Calculated properties

PET-OMat-S (machine-learned potential) gives Hf₄AuCuAl₆ intermetallic (C2/m, #12) (+0.5% (001) biaxial strain) a volume of 17 Å³/atom.